First-principles data

Formula & Symmetry & Method & V$_{zz}$(Cs) [×10²¹ V/m²] & Cs-site field-gradient asymmetry parameter & Size of the Cs NMR quadrupolar coupling C$_{Q}$ [MHz] & Highest ν$_{NQR}$(Cs) [MHz] & V$_{zz}$(Sc) [×10²¹ V/m²] & Sc-site field-gradient asymmetry parameter \\
\hline
ScCsCl$_{3}$ & P6$_{3}$/mmc & r2SCAN+rVV10 & -0.21 & 0.00 & 0.018 & 0.004 & -4.87 & 0.00 \\